[r2SCAN] Ce2FeIr3 (R-3m): enthalpy of formation = -0.7 eV atom⁻¹